Computed values

Q: What does derived from first-order quasi-harmonic phonons in HSE06 (with r²SCAN's k-mesh correction) give for La6WO12 [R-3]?
A: The thermoelastic relaxation strength at 300 K by HSE06 is 15.44 parts per thousand.

Task: estimate the derived from first-order quasi-harmonic phonons in HSE06 (with r²SCAN's k-mesh correction) result for SrMg2N2 [P-3m1].
Answer: thermoelastic relaxation strength at 300 K by HSE06 14.23 parts per thousand